| formula | space group | case | method | remark | result |
|---|---|---|---|---|---|
| ruthenium | No. 194 | isolated [2-1-10] wire in vacuum, 0.94 nm in diameter,, 14 atoms per repeat, 300 K, current along the wire | PBEsol + non-self-consistent spin-orbit coupling on rescaled r2SCAN geometries | not checked against measurements; functionals differ widely on its moments; its moments gain little, and may vanish with more k-points | ballistic conductance (Fermi level shifted by -0.2 eV) 13.5 G₀; ballistic conductance (Fermi level shifted by -0.1 eV) 14.2 G₀; ballistic conductance (Fermi level shifted by +0.1 eV) 14.7 G₀; ballistic conductance (Fermi level shifted by +0.2 eV) 14.3 G₀ |
| platinum | No. 225 | isolated [111] wire in vacuum, 0.73 nm in diameter,, 19 atoms per repeat, 300 K, current along the wire | r2SCAN on rescaled PBEsol geometries | not checked against measurements | ballistic conductance (Fermi level shifted by -0.2 eV) 5.16 G₀; ballistic conductance (Fermi level shifted by -0.1 eV) 6.24 G₀; ballistic conductance (Fermi level shifted by +0.1 eV) 5.82 G₀; ballistic conductance (Fermi level shifted by +0.2 eV) 5.13 G₀ |
| nickel monoaluminide | No. 221 | isolated [100] wire in vacuum, 2.14 nm in diameter,, 88 atoms per repeat, as Al44Ni44, 300 K, current along the wire | RPBE on rescaled r2SCAN geometries | not checked against measurements; the k-mesh may miscount a channel | ballistic conductance (Fermi level shifted by -0.2 eV) 37.9 G₀; ballistic conductance (Fermi level shifted by -0.1 eV) 41.4 G₀; ballistic conductance (Fermi level shifted by +0.1 eV) 39.6 G₀; ballistic conductance (Fermi level shifted by +0.2 eV) 39.4 G₀ |
| molybdenum phosphide | No. 187 | isolated [0001] wire in vacuum, 0.59 nm in diameter,, 6 atoms per repeat, as Mo3P3, 300 K, current along the wire | r2SCAN meta-GGA | not checked against measurements | ballistic conductance 1.01 G₀; ballistic conductance per cross-sectional area 0.287 ×10¹⁵ S/m²; ratio to the bulk's ballistic conductance per area 0.391; ratio to the bulk's conductivity (at the same constant relaxation time) 0.502 |
| WC | P-6m2 | free-standing 1.21 nm diameter [2-1-10] nanowire, 32 atoms per repeat, as W16C16, 300 K, current along the wire | r2SCAN meta-GGA | not checked against measurements; magnetic here, unlike the bulk, perhaps spuriously; functionals differ widely on its moments; its moments gain little, and may vanish with more k-points | ballistic conductance 7.29 G₀; ballistic conductance per cross-sectional area 0.492 ×10¹⁵ S/m²; ratio to the bulk's ballistic conductance per area 1.86; ratio to the bulk's conductivity (at the same constant relaxation time) 1.49; share of the ballistic conductance in the majority spin channel 51 % |
| silver | No. 225 | isolated [100] wire in vacuum, 0.87 nm in diameter,, 14 atoms per repeat, 300 K, current along the wire | RPBE on rescaled r2SCAN geometries | not checked against measurements | ballistic conductance (Fermi level shifted by -0.2 eV) 4.07 G₀; ballistic conductance (Fermi level shifted by -0.1 eV) 5.16 G₀; ballistic conductance (Fermi level shifted by +0.1 eV) 7.91 G₀; ballistic conductance (Fermi level shifted by +0.2 eV) 7.71 G₀ |
| tungsten disilicide | No. 139 | isolated [100] wire in vacuum, 1.26 nm in diameter,, 30 atoms per repeat, as W10Si20, 300 K, current along the wire | PBEsol on rescaled r2SCAN geometries | not checked against measurements | ballistic conductance 5.52 G₀; ballistic conductance per cross-sectional area 0.342 ×10¹⁵ S/m²; ratio to the bulk's ballistic conductance per area 2.52; ratio to the bulk's conductivity (at the same constant relaxation time) 0.961 |
| TaN | P-6m2 | free-standing 0.73 nm diameter [10-10] nanowire, 20 atoms per repeat, as Ta10N10, 300 K, current along the wire | PBEsol on rescaled r2SCAN geometries | not checked against measurements | ballistic conductance (Fermi level shifted by -0.2 eV) 1.40 G₀; ballistic conductance (Fermi level shifted by -0.1 eV) 1.36 G₀; ballistic conductance (Fermi level shifted by +0.1 eV) 0.988 G₀; ballistic conductance (Fermi level shifted by +0.2 eV) 0.992 G₀ |